Calculated properties

- NaCl-type YP, r2SCAN-optimized geometry: DFT-PBEsol ⟨v_F⟩ 6.78 ×10⁵ m/s
- Ta₄AlC₃ (No. 194), r2SCAN-optimized geometry: DFT-PBEsol ⟨v_F⟩ 4.42 ×10⁵ m/s
- ScRh3Si7 (R-3c), r2SCAN structure: DFT-r2SCAN ⟨v_F⟩ 3.95 ×10⁵ m/s
- lacunar spinel GaTa₄Se₈, r2SCAN-optimized geometry: LAK ⟨v_F⟩ 1.60 ×10⁵ m/s
- LiSr₂Ge₃ (No. 69), r2SCAN-optimized geometry with lattice parameters a < b < c: DFT-HSE06 ⟨v_F⟩ 4.04 ×10⁵ m/s
- YRu₃B₂ (No. 191), r2SCAN-optimized geometry: LAK ⟨v_F⟩ 4.46 ×10⁵ m/s
- CaAg (Cmcm), r2SCAN structure, axes a < c < b: DFT-HSE06 ⟨v_F⟩ 8.47 ×10⁵ m/s
- Li₄Ba₃Sb₄ (No. 71), r2SCAN-optimized geometry with lattice parameters a < b < c: DFT-r2SCAN (remark: without dispersion, so weakly bound layers or chains may lie too far apart; its Fermi surface is small, so slight doping could change this greatly; it has a gap, or nearly one, in some functional, so may be no metal) ⟨v_F⟩ 2.76 ×10⁵ m/s
- MgNi₂P (No. 62), r2SCAN-optimized geometry, lattice parameters a > b > c: DFT-PBEsol ⟨v_F⟩ 3.11 ×10⁵ m/s
- CaPtCd (No. 62), at the r2SCAN equilibrium geometry, lattice constants ordered b < a < c: DFT-r2SCAN ⟨v_F⟩ 7.22 ×10⁵ m/s
- Zr₅NiSb₃ (No. 193), r2SCAN-optimized geometry: DFT-HSE06 ⟨v_F⟩ 4.25 ×10⁵ m/s
- LaPt₄Ge₁₂ (No. 204), r2SCAN-optimized geometry: LAK ⟨v_F⟩ 4.51 ×10⁵ m/s